First-principles data

## monoclinic hafnium(IV) oxide in P2<sub>1</sub>/c, defect pair of a silicon dopant on a hafnium site and a scandium dopant on a hafnium site, charge 0, spin 1/2, about C1 symmetry, nucleus: Hf with 7 O at 2.02 to 2.33 Å, 3.54 Å from the atom with the most spin
HSE06 results
remark: a lower, rearranged state exists
N↑ − N↓ in the atom's Voronoi cell: -0.001 electrons
N<sub>d</sub>↑ − N<sub>d</sub>↓ in the atom's PAW sphere: -0.001 electrons